{"formula": "chalcopyrite CuAlS2", "sg": "I-42d, no. 122", "xc": "derived from a search for surface states (r2SCAN)", "remark": "may differ on a face or cut of like energy", "share of the crystal's semilocal gap that the face keeps [%]": 93}
{"formula": "ordered CdGeAs0.5P1.5", "sg": "C2, no. 5", "xc": "derived from a search for surface states (r2SCAN)", "remark": "may differ on a face or cut of like energy", "share of the crystal's semilocal gap that the face keeps [%]": 85}
{"formula": "MgSiAsP", "sg": "I212121", "xc": "derived from a search for surface states (r2SCAN)", "remark": "may differ on a face or cut of like energy", "share of the crystal's semilocal gap that the face keeps [%]": 74}
{"formula": "pyrochlore Er2Hf2O7", "xc": "derived from a search for surface states (r2SCAN)", "remark": "a learned potential puts a cut that couldn't be used 0.32 J/m² lower; 4f levels left out", "share of the crystal's semilocal gap that the face keeps [%]": 46}